DFT results

1. Lu + Ta system (two neutral atoms in free space), head-on impact, CM-frame energies, lowest electronic state obtained: scalar-relativistic PBE0 (remark: not checked against measurements) internuclear separation at closest approach for E = 300 eV 0.968 Å, internuclear separation at closest approach for E = 1000 eV 0.747 Å, internuclear separation at closest approach for E = 3000 eV 0.570 Å
2. Ru(0001), with a quarter layer of O in hcp hollows (2×2), Si atom (bonded to 2 H and 2 N) of intact adsorbed SiH2(NHtBu)2, coverage 0.57 per nm²: r²SCAN on r²SCAN+rVV10 geometries (remark: at best metastable, as a reacted form is lower) ground-state QTAIM charge of Si 2.85 e, final-state Bader charge of Si, including the core-hole charge 2.29 e, adsorbate Bader electron gain in the core-hole state (overstates charge transfer) 0.48
3. In2O3 in the amorphous phase, O atom (of a hydroxyl; neighbours In at 2.15 Å (which has 6 O), In at 2.25 Å (6 O), In at 2.27 Å (6 O); H at 0.992 Å; 0.99 Å from the defect) at interstitial H (charge +1; as a hydroxyl; nearest metals In at 2.6 Å, In at 2.6 Å, In at 2.6 Å, In at 2.7 Å and In at 2.8 Å): r²SCAN with half a core hole (remark: such values missed their lab check; a learned potential made the glass) O K-edge XANES onset shift (same atom, with defect minus without) 2.30 eV, ΔE_centroid (O K-edge XAS, relative to the same atom without the defect) 1.67 eV
4. ligand redistribution W(CH3)6(g) + GeH4(g) → WH(CH3)5(g) + GeH3CH3(g): transition-state theory with Eckart tunneling on ωB97M-V//ωB97X-D3(BJ) (remark: not checked against measurements) log10 rate constant (cm3 molecule-1 s-1, 100 °C, high-P limit) -27.3, log10 rate constant (cm3 molecule-1 s-1, 200 °C, high-P limit) -24.7, log10 rate constant (cm3 molecule-1 s-1, 300 °C, high-P limit) -23.0, log10 rate constant (cm3 molecule-1 s-1, 400 °C, high-P limit) -21.7
5. one adsorbed Na atom on an Cu(110) substrate: r²SCAN+rVV10 adatom–Cu bond length (shortest) at the lowest-barrier diffusion transition state 2.74 Å, adatom z coordinate at the saddle point of the easiest hop, with the clean surface's topmost atom at z = 0 1.93 Å, q_Bader(TS), lowest-barrier hop 0.82 e, abs(μ_spin) on the adatom (Hirshfeld, easiest-hop saddle) 0.00 μB
6. non-crystalline In–Ga–Zn oxide with [In]:[Ga]:[Zn] = 2:1:3, O atom (bonded to 2 In, 1 Ga and 1 Zn; 2.35 Å from the defect) at interstitial H (charge -1; as a hydroxyl; nearest metals In at 2.5 Å, In at 2.5 Å, Zn at 2.9 Å, In at 2.9 Å and Zn at 3.0 Å): r²SCAN (remark: such values missed their lab check; a learned potential made the glass; metals trap two of the electrons, and in HSE06 such forms are almost never as stable as charge +1; includes a lasting rearrangement of the glass; the sign means little, as η is near 1) oxygen-17 quadrupolar coupling C_Q 2.59 MHz, η (EFG) 0.97
7. B4 ZnO, Fe(i), net charge: +3, number of unpaired electrons: 5: PBEsol (partly with r²SCAN force constants) + T-matrix (remark: not checked against measurements; the defect's scattering is probably a little low; a charged defect's resonance can depend on the cell's size; leaves out scattering by the defect's spin or reorientation) minimum resonant phonon-scattering frequency, sharp or broad, from the phase shifts δ(ω) 1.9 THz
8. free-standing (101) slab of tetragonal (P42/nmc) HfO2 with 5 cation layers, orientation given for a 3.6 × 3.6 × 5.2 Å bulk cell, each surface with 2 NH in place of 2 O per 45 Å²: LDA on r²SCAN+rVV10 geometries (remark: not checked against measurements; the bare film is only metastable; it may have no barrier to the lower form; only metastable) ΔE per O → NH substitution vs. the bare slab (NH3 in, H2O out, negative if favorable) 0.901 eV